the reaction MoCl4* + Si* → MoCl3* + SiCl* on Si-terminated Mo3Si(110) by harmonic transition-state theory on r2SCAN+rVV10//rev-vdW-DF2 (remark: the same calculation in rev-vdW-DF2 missed its lab check on barriers) → log10 of the forward rate constant in s⁻¹ at 200 °C, per site at unit coverages 6.4, log10 of the forward rate constant in s⁻¹ at 300 °C, per site at unit coverages 7.6, log10 of the forward rate constant in s⁻¹ at 400 °C, per site at unit coverages 8.4, base-10 logarithm of the per-site reverse rate constant in s⁻¹ at 300 °C and unit coverages 3.5
elementary step CH3C(C)CHC(CH2)CH3* + O* → CH3C(C)CHC(CH)CH3* + OH* on Ru(0001) by harmonic transition-state theory on optB88-vdW//rev-vdW-DF2 (remark: the same calculation in rev-vdW-DF2 missed its lab check on barriers) → log10 of the forward rate constant in s⁻¹ at 200 °C, per site at unit coverages -2.2, log10 of the forward rate constant in s⁻¹ at 300 °C, per site at unit coverages 0.5, log10 of the forward rate constant in s⁻¹ at 400 °C, per site at unit coverages 2.4, base-10 logarithm of the per-site reverse rate constant in s⁻¹ at 300 °C and unit coverages 2.2
reaction SiF* + H* → HF* + Si* on Si-terminated C54-TiSi2(111) by harmonic transition-state theory on optB88-vdW//rev-vdW-DF2 (remark: the same calculation in rev-vdW-DF2 missed its lab check on barriers; a lower path, on which other bonds change too, may exist) → log10 of the forward rate constant in s⁻¹ at 200 °C, per site at unit coverages -4.3, log10 of the forward rate constant in s⁻¹ at 300 °C, per site at unit coverages -1.2, log10 of the forward rate constant in s⁻¹ at 400 °C, per site at unit coverages 1.0
CCCCC* → CCC* + C2* on Co/Si-terminated CoSi(100) by harmonic transition-state theory on rev-vdW-DF2 (remark: this method missed its lab check on barriers) → log10 of the forward rate constant in s⁻¹ at 200 °C 2.7, log10 of the forward rate constant in s⁻¹ at 300 °C 4.5, log10 of the forward rate constant in s⁻¹ at 400 °C 5.8, base-10 logarithm of the per-site reverse rate constant in s⁻¹ at 300 °C and unit coverages 3.8